First-principles data

the Br–I pair (neutral atoms, isolated) (lowest electronic state found, classical scattering by the repulsive part of the potential, by centre-of-mass energy) was studied in scalar-relativistic MP2 (remark: not checked against measurements), where its momentum-transport cross section for collisions at 100 eV equals 5.33 Å² and its momentum-transport cross section for collisions at 300 eV equals 3.30 Å².
Within DFT-PBEsol, wurtzite-phase Zn0.67Mg0.33O with an uncompensated oxygen vacancy concentration of 2.08% of O sites (stress-free, one quasi-random Zn32Mg16O47 cell) (remark: not checked against measurements) is found to have a κ_⊥ (static, perpendicular to c, fixed strain) of 8.35 and a static k value along c at fixed strain of 9.32.
Within RPBE//rev-vdW-DF2, CH2C(O)CHCO* dissociation into CH2C(CH)O* and CO* on Ru(0001) (remark: not checked against measurements) is found to have a ΔE_rxn (species adsorbed separately) of -0.34 eV.
Within PBEsol (partly with r2SCAN force constants) + T-matrix and Boltzmann transport, interstitial H in 4H-SiC (P63mc) (4H polytype, charge -1, no free-carrier scattering, 1e20 defects/cm³, averaged over directions) (remark: the same calculation in r2SCAN missed its lab check on dopants that give free carriers; the defect's scattering is probably a little low) is found to have a lattice thermal conductivity (T = 300 K, boundary mean free path Λ_b = 20 nm) of 26.6 W/(m K), a lattice thermal conductivity (T = 300 K, boundary mean free path Λ_b = 100 nm) of 62.7 W/(m K) and a lattice thermal conductivity (T = 300 K, boundary mean free path Λ_b = 1000 nm) of 136 W/(m K).
An In atom (bonded to 6 O; 3.83 Å from the defect) at interstitial H (charge -1; as H on metal; nearest metals In at 1.9 Å, In at 1.9 Å, In at 2.7 Å, In at 2.7 Å and In at 3.4 Å) in non-crystalline In2O3 was studied in DFT-r2SCAN (remark: not checked against measurements; a learned potential made the glass; usually not the lowest form at this charge; includes a lasting rearrangement of the glass; without the cell's charged background, about 0.2 eV higher per unit of positive charge; with the core hole its sign may differ), where its In 1s BE shift (initial state only) vs. mean In BE of the defect-free film equals 0.20 eV and its initial-state In 1s core-level binding energy shift relative to the same atom in the defect-free structure equals 0.16 eV.
Within DFT-r2SCAN, the Va_Al-Hf_Al complex in alpha-Al2O3 (in the lowest form on its migration path) (remark: not checked against measurements) is found to have a defect relaxation volume in charge state -2 at E_F = E_VBM of 13.7 Å^3 and a defect relaxation volume in charge state -2 at E_F = E_CBM of -2.2 Å^3.
Within r2SCAN molecular dynamics, one impact of a neutral 50 eV Ar atom on bare Si(100), with buckled dimers (p(2×2)) (incident at 75° from the normal, on a line that passes 0.90 Å from Si at the top and 1.96 Å from Si 0.7 Å below the top, slab at 0 K, depths below the host's highest atom, negative above it) (remark: one trajectory, not a mean) is found to have a nearest-neighbor distance of the projectile at t = 0.8 fs of 3.81 Å, a nearest-neighbor distance of the projectile at t = 5 fs of 3.38 Å, a nearest-neighbor distance of the projectile at t = 9.2 fs of 3.02 Å, a nearest-neighbor distance of the projectile at t = 13.4 fs of 2.78 Å, a nearest-neighbor distance of the projectile at t = 17.6 fs of 2.70 Å and a nearest-neighbor distance of the projectile at t = 21.8 fs of 2.78 Å.
The reaction [C2H3O2]* + AlMe2(OiPr) → Me* + [C2H3O2]AlMe(OiPr)* (AlMe2(OiPr) = isopropoxodimethylaluminium) at a full inhibitor layer of acetic acid (bound by AcOH → C2H3O2* + ½ H2; 6.7 per nm²), less one molecule per cell, on bare Cu(111) (1.48 nm² cell, gas at 10 Pa) was studied in transition-state theory on r2SCAN+rVV10 (remark: not checked against measurements; with estimated vibrations), where its Arrhenius parameter E_a for the rate constant from the adsorbed state at 250 °C equals 0.69 eV, its base-10 logarithm of the Arrhenius A factor for reaction from the adsorbed precursor state in s⁻¹ at 250 °C equals 13.1, its lg(k/s⁻¹) for the reaction starting from the adsorbed state, 250 °C equals 6.4, its log10(k_−1/s⁻¹) for the reverse step at 250 °C equals -1.6 and its log10(r_fwd / s⁻¹) per site at 250 °C, reverse reaction neglected equals 4.3.